Computed values

ScCu4P2 [P42/mnm, tetragonal], neutral vacant Cu site, 28-atom cell, from the pure elements by hybrid DFT (HSE06) (remark: doubtful: it includes the strain energy of another functional's geometry) => defect formation enthalpy ΔH_f 0.26 eV
SrNiSi2 [R3m, rhombohedral], neutral H in an interstitial position, 32-atom cell, from the pure elements by r2SCAN+SOC => defect formation enthalpy ΔH_f -0.30 eV
SrAg2SeTe [P3m1, trigonal], neutral Se-on-Ag antisite (next to 3 Ag, 3 Se and 1 Te), 30-atom cell, from the pure elements by PET-OMat-S (machine-learned potential) => defect formation enthalpy ΔH_f 1.00 eV
Ga5AlN5As [P3, trigonal], neutral vacant N site (site 3 of 3), 36-atom cell, from the pure elements by DFT (PBEsol) => defect formation enthalpy ΔH_f 2.89 eV
vanadium(IV) selenide [P63/mmc, hexagonal], neutral N in an interstitial position, 36-atom cell, V-rich by r2SCAN+D3(BJ)-ATM (remark: doubtful: it includes the strain energy of another functional's geometry) => defect formation enthalpy ΔH_f 1.83 eV
NbWS3Te [Pm, monoclinic], neutral Nb-on-W antisite, 36-atom cell, from the pure elements by HSE06+D3(BJ) (remark: doubtful: it includes the strain energy of another functional's geometry) => defect formation enthalpy ΔH_f -1.14 eV
Cd3ZnS4 [Pm], neutral Cd vacancy (site 6 of 6), 32-atom cell, from the pure elements by DFT-LDA (remark: doubtful: it includes the strain energy of another functional's geometry) => defect formation enthalpy ΔH_f 4.04 eV
ThP2S6 [P42/m, tetragonal], neutral vacant S site (2-fold site), 36-atom cell, from the pure elements by DFT (PBEsol) => defect formation enthalpy ΔH_f 1.14 eV
Zr4AlN2 [Cmcm], neutral O interstitial, 28-atom cell, from the pure elements by r2SCAN+D3(BJ)-ATM => defect formation enthalpy ΔH_f -4.00 eV
Pd3AuTe8 [C2/m, monoclinic], neutral vacant Te site (site 3 of 3), 36-atom cell, from the pure elements by DFT (PBEsol) => defect formation enthalpy ΔH_f 1.48 eV
K2CdSn [Cmcm, orthorhombic], neutral Sn-on-Cd antisite, 32-atom cell, from the pure elements by AM05 (remark: doubtful: it includes the strain energy of another functional's geometry) => defect formation enthalpy ΔH_f 0.42 eV
ScCoNiGa [F-43m, cubic], neutral Co-on-Sc antisite, 32-atom cell, from the pure elements by hybrid DFT (HSE06) (remark: doubtful: it includes the strain energy of another functional's geometry) => defect formation enthalpy ΔH_f 0.80 eV
Ti2Ir2Sn [P4/mbm, tetragonal], neutral vacant Ti site, 30-atom cell, from the pure elements by r2SCAN+SOC (remark: doubtful: it includes the strain energy of another functional's geometry) => defect formation enthalpy ΔH_f 3.94 eV
SnPtS2Se2, neutral vacant Sn site in a sheet, 36-atom cell, from the pure elements by r2SCAN+D3(BJ)-ATM (remark: doubtful: it includes the strain energy of another functional's geometry) => defect formation enthalpy ΔH_f 3.61 eV
Cd2SnZn2Te5 [Cm, monoclinic], neutral vacant Te site (next to 2 Zn), 30-atom cell, from the pure elements by hybrid DFT (HSE06) => defect formation enthalpy ΔH_f 1.00 eV
Hf3TaSe8 [P-3m1, trigonal], neutral Ta-on-Hf antisite (site 1 of 2), 36-atom cell, from the pure elements by PET-OMAD-S (machine-learned potential) (remark: doubtful: it includes the strain energy of another functional's geometry) => defect formation enthalpy ΔH_f 1.82 eV
In6Se3S2 [C2/m, monoclinic], neutral vacant S site, 33-atom cell, from the pure elements by optB88-vdW (remark: doubtful: it includes the strain energy of another functional's geometry) => defect formation enthalpy ΔH_f 1.74 eV
CaMgAl4 [F-43m, cubic], neutral Mg-on-Al antisite, 48-atom cell, from the pure elements by DFT (r2SCAN) (remark: doubtful) => defect formation enthalpy ΔH_f 0.23 eV
Ba3Ti2PbO9 [P-3m1, trigonal], neutral Pb-on-Ti antisite, 30-atom cell, from the pure elements by DFT (r2SCAN) => defect formation enthalpy ΔH_f 7.83 eV
SrPtGa6 [P4/mmm, tetragonal], neutral H in an interstitial position, 32-atom cell, from the pure elements by hybrid DFT (HSE06) (remark: doubtful: it includes the strain energy of another functional's geometry) => defect formation enthalpy ΔH_f 0.56 eV
Ni3Cu [C2/m, monoclinic], neutral Cu-on-Ni antisite (next to 3 Cu and 9 Ni), 36-atom cell, Cu-rich by PET-OMat-S (machine-learned potential) => defect formation enthalpy ΔH_f 0.09 eV
HfSn3S4Se4 [P3m1, trigonal], neutral Hf-on-Sn antisite (site 1 of 3), 36-atom cell, from the pure elements by rev-vdW-DF2 => defect formation enthalpy ΔH_f -2.88 eV
Ta2WAlC2 [P3m1, trigonal], neutral vacant W site (6-fold site), 48-atom cell, from the pure elements by hybrid DFT (HSE06) (remark: doubtful: it includes the strain energy of another functional's geometry) => defect formation enthalpy ΔH_f -0.18 eV
Hf2CN [R3m, rhombohedral], neutral vacant C site, 28-atom cell, from the pure elements by hybrid DFT (HSE06) (remark: doubtful: it includes the strain energy of another functional's geometry) => defect formation enthalpy ΔH_f 2.19 eV
FeCo3 [I4/mmm, tetragonal], neutral O in an interstitial position, 32-atom cell, Co-rich by hybrid DFT (HSE06) (remark: doubtful: it includes the strain energy of another functional's geometry) => defect formation enthalpy ΔH_f -0.01 eV
NbFe2 [Fd-3m, cubic], neutral vacant Nb site, 24-atom cell, Fe-rich by DFT (PBEsol) => defect formation enthalpy ΔH_f 2.46 eV
Mg4SnSiO8 [P3m1, trigonal], neutral vacant O site (site 3 of 4), 42-atom cell, from the pure elements by DFT (r2SCAN) => defect formation enthalpy ΔH_f 6.62 eV
Cu5Ge [Cmmm, orthorhombic], neutral Ge-on-Cu antisite (site 1 of 3), 36-atom cell, Ge-rich by rVV10 (remark: doubtful: it includes the strain energy of another functional's geometry) => defect formation enthalpy ΔH_f 1.27 eV
Ac2PH2Br [P-3m1, trigonal], neutral O in an interstitial position, 24-atom cell, from the pure elements by optB88-vdW (remark: doubtful: it includes the strain energy of another functional's geometry) => defect formation enthalpy ΔH_f -3.82 eV
BaPd2Cu3 [P6/mmm], neutral Ba interstitial, 36-atom cell, from the pure elements by DFT (PBEsol) => defect formation enthalpy ΔH_f 1.67 eV
Ba4Bi2O [P21/m, monoclinic], neutral H in an interstitial position, 28-atom cell, from the pure elements by MACE-MPA-0 (machine-learned potential) => defect formation enthalpy ΔH_f -0.18 eV
Ti6N5 [C2/m, monoclinic], neutral vacant N site (site 1 of 3), 33-atom cell, N-rich by DFT-LDA (remark: doubtful: it includes the strain energy of another functional's geometry) => defect formation enthalpy ΔH_f 4.76 eV